Q: What does DFT (PBEsol) give for BaMgCu2 (#166) (remark: without LO-TO splitting)?
A: The ω_max(Γ) is 288 cm^-1.

Task: estimate the PET-OMAD-S (machine-learned potential) result for Hf4Sb2AsP (#164) (remark: without LO-TO splitting).
Answer: ω_max(Γ) 376 cm^-1

Task: estimate the PET-MAD-S 1.6 (machine-learned potential) result for W3Al8 (C2/m) (remark: without LO-TO splitting).
Answer: ω_max(Γ) 405 cm^-1

Task: estimate the MACE-MPA-0 (machine-learned potential) result for HfZrN2O (#107) (remark: without LO-TO splitting).
Answer: ω_max(Γ) 656 cm^-1

Task: estimate the PET-OMAD-S (machine-learned potential) result for IrAsTe (#14) (remark: without LO-TO splitting).
Answer: ω_max(Γ) 268 cm^-1

Q: What does CHGNet 0.3.0 (machine-learned potential) give for MnFe2F8 (#121) (remark: not the ground state; without LO-TO splitting)?
A: The ω_max(Γ) is 538 cm^-1.

Q: What does PET-OMat-S (machine-learned potential) give for BaSr3Zn2 (#12) (remark: without LO-TO splitting)?
A: The ω_max(Γ) is 142 cm^-1.

Q: What does DFT (PBEsol) give for MoRh2Zn (#123) (remark: without LO-TO splitting)?
A: The ω_max(Γ) is 250 cm^-1.

Task: estimate the rVV10 result for Ni2PTe2 (#194) (remark: without LO-TO splitting).
Answer: ω_max(Γ) 279 cm^-1

Q: What does DFT (PBEsol) give for SrScAs (P4/nmm) (remark: without LO-TO splitting)?
A: The ω_max(Γ) is 285 cm^-1.

Q: What does DFT (PBEsol) give for Sn5BiSb4 (I4/mmm) (remark: without LO-TO splitting)?
A: The ω_max(Γ) is 124 cm^-1.

Task: estimate the PET-OMat-S (machine-learned potential) result for FeIn2Se4 (#121) (remark: without LO-TO splitting).
Answer: ω_max(Γ) 233 cm^-1

Task: estimate the MACE-MPA-0 (machine-learned potential) result for tetragonal Heusler MnRh2Sb (remark: without LO-TO splitting).
Answer: ω_max(Γ) 202 cm^-1

Q: What does PET-OMat-S (machine-learned potential) give for Ti6GaC (#148) (remark: without LO-TO splitting)?
A: The ω_max(Γ) is 649 cm^-1.

Q: What does PET-MAD-S 1.6 (machine-learned potential) give for HfTi4C5 (#139) (remark: without LO-TO splitting)?
A: The ω_max(Γ) is 654 cm^-1.

Task: estimate the DFT (PBEsol) result for MgRu2Sn2 (#127) (remark: without LO-TO splitting).
Answer: ω_max(Γ) 259 cm^-1

Q: What does rVV10 give for Ni5SiSe2 (#139) (remark: without LO-TO splitting)?
A: The ω_max(Γ) is 310 cm^-1.

Q: What does PET-OMat-S (machine-learned potential) give for Ba3SrPt3 (#148) (remark: without LO-TO splitting)?
A: The ω_max(Γ) is 135 cm^-1.

Q: What does DFT (PBEsol) give for Sc3Mo4 (#139) (remark: without LO-TO splitting)?
A: The ω_max(Γ) is 276 cm^-1.

Task: estimate the DFT (PBEsol) result for Mg2Sc3Pd4 (P-3m1) (remark: without LO-TO splitting).
Answer: ω_max(Γ) 270 cm^-1

Task: estimate the DFT (PBEsol) result for Na5HCl4 (#139) (remark: without LO-TO splitting).
Answer: ω_max(Γ) 714 cm^-1

Task: estimate the DFT (PBEsol) result for RhPt5 (#65) (remark: without LO-TO splitting).
Answer: ω_max(Γ) 206 cm^-1

Task: estimate the SevenNet-0 (machine-learned potential) result for La3AgAl3Ge2 (P-62m) (remark: without LO-TO splitting).
Answer: ω_max(Γ) 220 cm^-1

Task: estimate the MACE-MPA-0 (machine-learned potential) result for YTiIr2Al (I-4m2) (remark: without LO-TO splitting).
Answer: ω_max(Γ) 326 cm^-1

Task: estimate the PET-OMAD-S (machine-learned potential) result for Ti2PtAl3 (#65) (remark: without LO-TO splitting).
Answer: ω_max(Γ) 350 cm^-1

Q: What does DFT (PBEsol) give for PtSnS (Pca21) (remark: without LO-TO splitting)?
A: The ω_max(Γ) is 329 cm^-1.

Q: What does PET-OMAD-S (machine-learned potential) give for Pd6Cu5Ge (#65) (remark: without LO-TO splitting)?
A: The ω_max(Γ) is 234 cm^-1.

Task: estimate the PET-OMat-S (machine-learned potential) result for Zr2Ni2Au (#127) (remark: without LO-TO splitting).
Answer: ω_max(Γ) 254 cm^-1

Q: What does DFT (PBEsol) give for YSbS3 (P21/m) (remark: without LO-TO splitting)?
A: The ω_max(Γ) is 326 cm^-1.

Task: estimate the MACE-MPA-0 (machine-learned potential) result for NiCu2Al (I-4m2) (remark: without LO-TO splitting).
Answer: ω_max(Γ) 292 cm^-1

Task: estimate the DFT (PBEsol) result for Pb4SnS4Se (#8) (remark: without LO-TO splitting).
Answer: ω_max(Γ) 215 cm^-1

Q: What does SevenNet-l3i5 (machine-learned potential) give for WFe2Ni (I-4m2) (remark: without LO-TO splitting)?
A: The ω_max(Γ) is 262 cm^-1.